First-principles data

Calculations on SiHOC(CF3)(CHC(CF3)(O)) adsorbed on Ir(111) with rev-vdW-DF2 yield a d(O_ads–Ir_surf), shortest of 2.00 Å, a d(C_ads–Ir_surf), shortest of 2.13 Å, a d(Si_ads–Ir_surf), shortest of 2.35 Å, a longest intra-adsorbate O-C bond length of 1.42 Å, a maximum C–C bond distance in the adsorbate of 1.56 Å and an intramolecular O–Si bond length of the adsorbed species of 1.68 Å.